MS0 predicts that the (100) CoGeZr surface (P4/nmm) (5.7 Å film) has a density of states within about 0.2 eV of the Fermi level of 0.634 states/eV per atom.